compound & case & method & remark & result \\
\hline
the reaction N2H4* → NH2NH* + H* on Ru(10-15) precovered with 1.2 chd per nm² & 1.69 nm² cell, chd: 1,3-cyclohexadiene & harmonic transition-state theory on rev-vdW-DF2 & this method missed its lab check on clean surfaces' barriers & log10 of the forward rate constant in s⁻¹ (200 °C) 8.2; log10 of the forward rate constant in s⁻¹ (300 °C) 9.1; log10 of the forward rate constant in s⁻¹ (400 °C) 9.7; log10 of the backward rate constant in s⁻¹ (300 °C, per site at unit coverages) 1.5 \\
CH$_3$NC(CH$_3$)O* → CH$_3$C(O)NCH$_2$* + H* on Cu(111) & - & harmonic transition-state theory on rev-vdW-DF2 & this method missed its lab check on barriers & log10 of the forward rate constant in s⁻¹ (200 °C) -0.7; log10 of the forward rate constant in s⁻¹ (300 °C) 1.6; log10 of the forward rate constant in s⁻¹ (400 °C) 3.2; log10 of the backward rate constant in s⁻¹ (300 °C, per site at unit coverages) 7.8 \\
AlCl3* dissociation to AlCl2* and Cl* on the Al/Ir-terminated IrAl(110) surface at a preadsorbed PF3 coverage of 2.9 nm⁻² & cell cross-section 1.02 nm^2 & harmonic transition-state theory on rev-vdW-DF2 & this method missed its lab check on clean surfaces' barriers; may be too fast, as any rise to the separated fragments isn't counted & log10 of the forward rate constant in s⁻¹ (200 °C) 9.5; log10 of the forward rate constant in s⁻¹ (300 °C) 10.1; log10 of the forward rate constant in s⁻¹ (400 °C) 10.6; log10 of the reaction probability per collision from the gas (300 °C, if the layer doesn't block it) 0.0 \\
reaction MoO(acac)2(OH)* → MoO(acac)2* + OH* on Mo(111) & acac: acetylacetonate & harmonic transition-state theory on optB88-vdW//rev-vdW-DF2 & the same calculation in rev-vdW-DF2 missed its lab check on barriers; close to its periodic image, so may depend on the cell's size & log10 of the forward rate constant in s⁻¹ (200 °C) 10.1; log10 of the forward rate constant in s⁻¹ (300 °C) 10.7; log10 of the forward rate constant in s⁻¹ (400 °C) 11.2; log10 of the backward rate constant in s⁻¹ (300 °C, per site at unit coverages) 11.0 \\
the reaction HCl* → Cl* + H* on Si-terminated tetragonal WSi2(112) precovered with 12.1 F per nm² & 1.24 nm² cell & harmonic transition-state theory on RPBE//rev-vdW-DF2 & the surface itself rearranges; the layer has a lower arrangement that the search missed; the layer rearranges into a higher form than its reference, and a lower one may exist; the search may have missed a lower arrangement of the layer; may include a further rebuilding of the surface; the saddle is mainly another motion than the bond's breaking & log10 of the forward rate constant in s⁻¹ (200 °C) -1.1; log10 of the forward rate constant in s⁻¹ (300 °C) 1.2; log10 of the forward rate constant in s⁻¹ (400 °C) 2.8 \\
cyclo[CH(SiCl$_3$)CHCHCHCH]* → cyclo[CH(SiCl$_2$)CHCHCHCH]* + Cl* on the Mo/Si-terminated tetragonal MoSi$_2$(110) surface & - & harmonic transition-state theory on optB88-vdW//rev-vdW-DF2 & the same calculation in rev-vdW-DF2 missed its lab check on barriers; the barrier may be far too high, as the path may not begin at the reactant's lowest pose; DFT didn't follow the whole path; the saddle is mainly another motion than the bond's breaking & log10 of the forward rate constant in s⁻¹ (200 °C) 6.9; log10 of the forward rate constant in s⁻¹ (300 °C) 7.8; log10 of the forward rate constant in s⁻¹ (400 °C) 8.4; log10 of the backward rate constant in s⁻¹ (300 °C, per site at unit coverages) -5.3; log10 of the reaction probability per collision from the gas (300 °C) 0.0 \\
decomposition of chemisorbed or physisorbed SiHF to surface-bound SiF and H on Co/Si-terminated CoSi$_2$(110) & - & harmonic transition-state theory on r2SCAN+rVV10//rev-vdW-DF2 & the same calculation in rev-vdW-DF2 missed its lab check on barriers & log10 of the forward rate constant in s⁻¹ (200 °C) 11.8; log10 of the forward rate constant in s⁻¹ (300 °C) 12.0; log10 of the forward rate constant in s⁻¹ (400 °C) 12.1; log10 of the backward rate constant in s⁻¹ (300 °C, per site at unit coverages) 6.1 \\
Ti(CH$_3$)$_2$* dissociation to Ti(CH$_3$)* and CH$_3$* on the silicon-terminated (021) surface of C49-phase TiSi$_2$ (a < c < b setting) & - & harmonic transition-state theory on r2SCAN+rVV10//rev-vdW-DF2 & the same calculation in rev-vdW-DF2 missed its lab check on barriers; a bond is so stretched that an adsorbate may be little more than its pieces & log10 of the forward rate constant in s⁻¹ (200 °C) 12.4; log10 of the forward rate constant in s⁻¹ (300 °C) 12.5; log10 of the forward rate constant in s⁻¹ (400 °C) 12.5 \\
the reaction Nb(CH3)3Cl2* → Nb(CH3)3Cl* + Cl* on Si-terminated NbSi2(10-12) precovered with 6.5 CH3 per nm² & 1.53 nm² cell & harmonic transition-state theory on rev-vdW-DF2 & this method missed its lab check on clean surfaces' barriers; the surface itself rearranges; the barrier may be far too high, as the path may not begin at the reactant's lowest pose; the layer rearranges into a higher form than its reference, and a lower one may exist; may include a further rebuilding of the surface; no saddle was found on the path; may be too fast, as any rise to the separated fragments isn't counted & log10 of the forward rate constant in s⁻¹ (200 °C) -10.0; log10 of the forward rate constant in s⁻¹ (300 °C) -6.6; log10 of the forward rate constant in s⁻¹ (400 °C) -4.3 \\
Rh(CH$_2$CHCH$_2$)$_3$* → Rh(CH$_2$CHCH$_2$)$_2$(CH$_2$CHCH)* + H* on Rh(111) & - & harmonic transition-state theory on r2SCAN+rVV10//rev-vdW-DF2 & the same calculation in rev-vdW-DF2 missed its lab check on barriers; the barrier may be far too high, as the path may not begin at the reactant's lowest pose; it probably has a faster way to split; the slab's lower magnetic state isn't used & log10 of the forward rate constant in s⁻¹ (200 °C) 1.1; log10 of the forward rate constant in s⁻¹ (300 °C) 3.3; log10 of the forward rate constant in s⁻¹ (400 °C) 4.8 \\
CH$_3$OH* → CH$_2$OH* + H* on Ir(111) with 2.5 Me-amd per nm² & 1.61 nm² cell, Me-amd: N,N'-dimethylacetamidinate & harmonic transition-state theory on r2SCAN+rVV10//rev-vdW-DF2 & the same calculation in rev-vdW-DF2 missed its lab check on clean surfaces' barriers & log10 of the forward rate constant in s⁻¹ (200 °C) 5.6; log10 of the forward rate constant in s⁻¹ (300 °C) 6.7; log10 of the forward rate constant in s⁻¹ (400 °C) 7.5; log10 of the backward rate constant in s⁻¹ (300 °C, per site at unit coverages) 5.6; log10 of the reaction probability per collision from the gas (300 °C, if the layer doesn't block it) -2.6 \\
CoH(PF$_3$)$_4$* → CoH(PF$_3$)$_3$* + PF$_3$* on the (100) face of CoSi, Co/Si-terminated, with 2.6 N(CH$_3$)$_2$ nm⁻² preadsorbed & 1.56 nm² of surface per periodic cell & harmonic transition-state theory on RPBE//rev-vdW-DF2 & it may split as it lands; only an estimate, as no saddle converged; may be too fast, as any rise to the separated fragments isn't counted; the reactant is unbound in this method, so this means little & log10 of the forward rate constant in s⁻¹ (200 °C) -17.1; log10 of the forward rate constant in s⁻¹ (300 °C) -12.1; log10 of the forward rate constant in s⁻¹ (400 °C) -8.7 \\
Langmuir–Hinshelwood reaction between Si$_3$H$_8$* and I* giving SiH$_3$SiH$_2$SiH$_2$* and HI* on Si-terminated HfSi(210) (axis convention b < c < a) & - & harmonic transition-state theory on rev-vdW-DF2 & this method missed its lab check on barriers; an adsorbate has partly split & log10 of the forward rate constant in s⁻¹ (200 °C, per site at unit coverages) 1.1; log10 of the forward rate constant in s⁻¹ (300 °C, per site at unit coverages) 3.2; log10 of the forward rate constant in s⁻¹ (400 °C, per site at unit coverages) 4.7; log10 of the backward rate constant in s⁻¹ (300 °C, per site at unit coverages) 12.3 \\
SiHCl$_3$* → SiHCl$_2$* + Cl* on the Ni-terminated (100) surface of δ-Ni$_2$Si (b < a < c setting) with 5.7 CO/nm² preadsorbed & 1.05 nm² of surface per periodic cell & harmonic transition-state theory on RPBE//rev-vdW-DF2 & the layer rearranges into a higher form than its reference, and a lower one may exist; it may split as it lands; the saddle has no imaginary mode on a rigid slab; the barrier may be too low, as DFT didn't follow the whole path; the reactant is unbound in this method, so this means little & log10 of the forward rate constant in s⁻¹ (200 °C) 5.2; log10 of the forward rate constant in s⁻¹ (300 °C) 6.4; log10 of the forward rate constant in s⁻¹ (400 °C) 7.3 \\
reaction W(cyclo[CCHCHCHCH])(Cp)* → W(Cp)* + cyclo[CCHCHCHCH]* on W(110) & - & harmonic transition-state theory on r2SCAN+rVV10//rev-vdW-DF2 & the same calculation in rev-vdW-DF2 missed its lab check on barriers; an adsorbate's ring lies on the surface, and has nearly left its metal & log10 of the forward rate constant in s⁻¹ (200 °C) 2.1; log10 of the forward rate constant in s⁻¹ (300 °C) 4.0; log10 of the forward rate constant in s⁻¹ (400 °C) 5.4 \\
decomposition of chemisorbed or physisorbed HfBr$_2$ to surface-bound HfBr and Br on Hf/N-terminated HfN(100) & - & harmonic transition-state theory on rev-vdW-DF2 & this method missed its lab check on barriers & log10 of the forward rate constant in s⁻¹ (200 °C) 0.8; log10 of the forward rate constant in s⁻¹ (300 °C) 2.9; log10 of the forward rate constant in s⁻¹ (400 °C) 4.3; log10 of the backward rate constant in s⁻¹ (300 °C, per site at unit coverages) 10.1 \\
fragmentation of adsorbed CH$_2$CH$_2$NCH$_2$ into C$_2$H$_4$ and CH$_2$N adspecies on Al-terminated Ni$_2$Al$_3$(10$\bar{1}$1) & - & harmonic transition-state theory on rev-vdW-DF2 & this method missed its lab check on barriers & log10 of the forward rate constant in s⁻¹ (200 °C) 4.2; log10 of the forward rate constant in s⁻¹ (300 °C) 6.0; log10 of the forward rate constant in s⁻¹ (400 °C) 7.2; log10 of the backward rate constant in s⁻¹ (300 °C, per site at unit coverages) -2.3 \\
nitrogen transfer from CH$_3$N* to the Sc/Si-terminated ScSi(010) surface (c < a < b axis convention) to give CH$_3$* and N* & - & harmonic transition-state theory on r2SCAN+rVV10//rev-vdW-DF2 & the same calculation in rev-vdW-DF2 missed its lab check on barriers & log10 of the forward rate constant in s⁻¹ (200 °C) -2.8; log10 of the forward rate constant in s⁻¹ (300 °C) 0.1; log10 of the forward rate constant in s⁻¹ (400 °C) 2.2; log10 of the backward rate constant in s⁻¹ (300 °C, per site at unit coverages) -5.8 \\
the reaction CHNH* → CH* + NH* on Al/Ni-terminated NiAl(110) precovered with 5.3 Al(CH3) per nm² & 0.94 nm² cell & harmonic transition-state theory on rev-vdW-DF2 & this method missed its lab check on clean surfaces' barriers & log10 of the forward rate constant in s⁻¹ (200 °C) 0.2; log10 of the forward rate constant in s⁻¹ (300 °C) 2.5; log10 of the forward rate constant in s⁻¹ (400 °C) 4.1 \\
CH$_3$CH(CH$_2$)CH$_3$ ligand loss, Al(CH$_3$CH(CH$_2$)CH$_3$)3* → Al(CH$_3$CH(CH$_2$)CH$_3$)2* + CH$_3$CH(CH$_2$)CH$_3$*, on the Al/Sc-terminated Al$_3$Sc(111) surface carrying 6.9 preadsorbed Br atoms per nm² & 2.03 nm² of surface per periodic cell & harmonic transition-state theory on r2SCAN+rVV10//rev-vdW-DF2 & the same calculation in rev-vdW-DF2 missed its lab check on clean surfaces' barriers; may be too fast, as any rise to the separated fragments isn't counted & log10 of the forward rate constant in s⁻¹ (200 °C) -2.3; log10 of the forward rate constant in s⁻¹ (300 °C) 0.1; log10 of the forward rate constant in s⁻¹ (400 °C) 1.8; log10 of the reaction probability per collision from the gas (300 °C, if the layer doesn't block it) -11.4 \\
reaction Si3H8* → SiH3SiHSiH3* + H* on Si-terminated PtSi(011) (axes b < a < c) precovered with 3.8 CH2CHCH2 per nm² & 1.58 nm² of surface per periodic cell & harmonic transition-state theory on rev-vdW-DF2 & this method missed its lab check on clean surfaces' barriers & log10 of the forward rate constant in s⁻¹ (200 °C) -1.3; log10 of the forward rate constant in s⁻¹ (300 °C) 0.9; log10 of the forward rate constant in s⁻¹ (400 °C) 2.4; log10 of the backward rate constant in s⁻¹ (300 °C, per site at unit coverages) -1.8; log10 of the reaction probability per collision from the gas (300 °C, if the layer doesn't block it) -11.9 \\
the reaction Si3H8* → SiH3SiH2SiH2* + H* on Si-terminated Mo3Si(110) precovered with 14.8 F per nm² & 1.35 nm² cell & harmonic transition-state theory on optB88-vdW//rev-vdW-DF2 & the same calculation in rev-vdW-DF2 missed its lab check on clean surfaces' barriers; the surface itself rearranges; the layer rearranges into a lower form than its reference; it may split as it lands; the layer has a lower arrangement that the search missed; counts from the reactant's rearranged layer; the top may be too high, as its layer is in a higher form than the reactant's; may include a further rebuilding of the surface & log10 of the forward rate constant in s⁻¹ (200 °C) 3.5; log10 of the forward rate constant in s⁻¹ (300 °C) 4.8; log10 of the forward rate constant in s⁻¹ (400 °C) 5.7 \\
the reaction Ta(CH3)2(NH)Cl2* → Ta(CH3)(NH)Cl2* + CH3* on N-terminated ε-TaN(10-11) & - & harmonic transition-state theory on RPBE//rev-vdW-DF2 & - & log10 of the forward rate constant in s⁻¹ (200 °C) 5.3; log10 of the forward rate constant in s⁻¹ (300 °C) 6.7; log10 of the forward rate constant in s⁻¹ (400 °C) 7.7 \\
reaction H2O* + O* → 2 OH* on Al/Cu-terminated θ-CuAl2(101) & - & harmonic transition-state theory on r2SCAN+rVV10//rev-vdW-DF2 & the same calculation in rev-vdW-DF2 missed its lab check on barriers & log10 of the forward rate constant in s⁻¹ (200 °C, per site at unit coverages) 11.9; log10 of the forward rate constant in s⁻¹ (300 °C, per site at unit coverages) 11.9; log10 of the forward rate constant in s⁻¹ (400 °C, per site at unit coverages) 11.9; log10 of the backward rate constant in s⁻¹ (300 °C, per site at unit coverages) 8.6 \\
dissociation step *SiF$_2$CH$_3$ → *CH$_3$ + *SiF$_2$ on the (111) facet of Pt & - & harmonic transition-state theory on optB88-vdW//rev-vdW-DF2 & the same calculation in rev-vdW-DF2 missed its lab check on barriers & log10 of the forward rate constant in s⁻¹ (200 °C) 6.1; log10 of the forward rate constant in s⁻¹ (300 °C) 7.2; log10 of the forward rate constant in s⁻¹ (400 °C) 8.0; log10 of the backward rate constant in s⁻¹ (300 °C, per site at unit coverages) 4.0 \\
SiH$_4$* dissociation to SiH$_3$* + H* on the Ru/Si termination of CsCl-type RuSi(110), O-precovered at 13.4 nm⁻² & 0.97 nm² of surface per periodic cell & harmonic transition-state theory on optB88-vdW//rev-vdW-DF2 & the same calculation in rev-vdW-DF2 missed its lab check on clean surfaces' barriers; the surface itself rearranges; the layer rearranges into a lower form than its reference; it may split as it lands; the layer has a lower arrangement that the search missed; counts from the reactant's rearranged layer; the top may be too high, as its layer is in a higher form than the reactant's; may include a further rebuilding of the surface; DFT didn't follow the whole path; an earlier saddle may be higher & log10 of the forward rate constant in s⁻¹ (200 °C) 3.7; log10 of the forward rate constant in s⁻¹ (300 °C) 4.9; log10 of the forward rate constant in s⁻¹ (400 °C) 5.7 \\
the reaction MoOI2* → MoOI* + I* on Si-terminated Mo5Si3(110) & - & harmonic transition-state theory on optB88-vdW//rev-vdW-DF2 & the same calculation in rev-vdW-DF2 missed its lab check on barriers; the barrier may be too low, as DFT didn't follow the whole path & log10 of the forward rate constant in s⁻¹ (200 °C) 3.1; log10 of the forward rate constant in s⁻¹ (300 °C) 4.9; log10 of the forward rate constant in s⁻¹ (400 °C) 6.1; log10 of the backward rate constant in s⁻¹ (300 °C, per site at unit coverages) 2.9 \\
reaction Zr(MeCp)2* + H* → Zr(MeCp)* + MeCpH* on Si-terminated ZrSi2(021) (axes c < a < b) & MeCpH: 1-methylcyclopentadiene & harmonic transition-state theory on r2SCAN+rVV10//rev-vdW-DF2 & the same calculation in rev-vdW-DF2 missed its lab check on barriers; the saddle is only one stage's, and another may be higher; DFT didn't follow the whole path & log10 of the forward rate constant in s⁻¹ (200 °C, per site at unit coverages) -10.3; log10 of the forward rate constant in s⁻¹ (300 °C, per site at unit coverages) -6.2; log10 of the forward rate constant in s⁻¹ (400 °C, per site at unit coverages) -3.2; log10 of the backward rate constant in s⁻¹ (300 °C, per site at unit coverages) -6.6 \\
O$_3$* → O$_2$* + O* on Ni(111) & - & harmonic transition-state theory on optB88-vdW//rev-vdW-DF2 & the same calculation in rev-vdW-DF2 missed its lab check on barriers; a stray imaginary mode, so a lower structure may lie near; it probably has a faster way to split; no saddle, as the path falls straight to the products; further bonds break past the saddle & log10 of the forward rate constant in s⁻¹ (200 °C) 12.2; log10 of the forward rate constant in s⁻¹ (300 °C) 12.2; log10 of the forward rate constant in s⁻¹ (400 °C) 12.2 \\
Al(CH$_3$)$_3$* + ZrBr$_4$* → Al(CH$_3$)$_3$Br* + ZrBr$_3$* over Al-terminated ZrAl$_3$(110) in the D0_23 structure & - & harmonic transition-state theory on optB88-vdW//rev-vdW-DF2 & the same calculation in rev-vdW-DF2 missed its lab check on barriers; close to its periodic image, so may depend on the cell's size & log10 of the forward rate constant in s⁻¹ (200 °C, per site at unit coverages) -2.8; log10 of the forward rate constant in s⁻¹ (300 °C, per site at unit coverages) 0.0; log10 of the forward rate constant in s⁻¹ (400 °C, per site at unit coverages) 2.0; log10 of the backward rate constant in s⁻¹ (300 °C, per site at unit coverages) 5.1 \\
Si$_3$H$_8$(ads) → SiH$_3$SiHSiH$_3$(ads) + H(ads) on iPr-amd-precovered (1.3 nm⁻²) Ni/Si-terminated NiSi(111) & 1.54 nm² cell, iPr-amd: N,N'-diisopropylacetamidinate & harmonic transition-state theory on optB88-vdW//rev-vdW-DF2 & the same calculation in rev-vdW-DF2 missed its lab check on clean surfaces' barriers; an adsorbed state may be short-lived; only a state on top of the layer, and a chemisorbed one may have been missed; it may split as it lands; a lower path, on which other bonds change too, may exist & log10 of the forward rate constant in s⁻¹ (200 °C) 6.0; log10 of the forward rate constant in s⁻¹ (300 °C) 7.0; log10 of the forward rate constant in s⁻¹ (400 °C) 7.7 \\
reaction Ni(CH2CHCH2)(Cp)* → Ni(CH2CCH2)(Cp)* + H* on Si-terminated NiSi2(111) precovered with 15.6 Ni per nm² & 1.15 nm² of surface per periodic cell & harmonic transition-state theory on optB88-vdW//rev-vdW-DF2 & the same calculation in rev-vdW-DF2 missed its lab check on clean surfaces' barriers; may be too fast, as any rise to the separated fragments isn't counted & log10 of the forward rate constant in s⁻¹ (200 °C) 1.6; log10 of the forward rate constant in s⁻¹ (300 °C) 3.6; log10 of the forward rate constant in s⁻¹ (400 °C) 5.0; log10 of the reaction probability per collision from the gas (300 °C) 0.0 \\